- K3RbCdAs2 in R3m: GGA-PBEsol (remark: doubtful) average electronic part of the relative permittivity 5.441, directionally averaged long-wavelength refractive index 2.333
- Ga2SeTe2 in No. 9: r2SCAN+D3(BJ)-ATM average electronic part of the relative permittivity 7.975, directionally averaged long-wavelength refractive index 2.824
- CaAl2SiGeO8 in No. 143: r²SCAN average electronic part of the relative permittivity 2.616, directionally averaged long-wavelength refractive index 1.617, ne − no 0.000; vs observed: CaAl2SiGeO8 (phase not stated): refractive index 1.608 (at 589 nm, least principal value)
- Cs2Na2CdP2 in No. 166: GGA-PBEsol (remark: doubtful) average electronic part of the relative permittivity 5.626, mean κ_lat (T = 300 K) 0.496 W/m-K, phonon thermal conductivity κph in the plane normal to c at 300 K 0.514 W/m-K, lattice thermal conductivity in the c direction at 300 K 0.460 W/m-K, κl,avg (300 K, no isotope scattering) 0.497 W/m-K, directionally averaged long-wavelength refractive index 2.372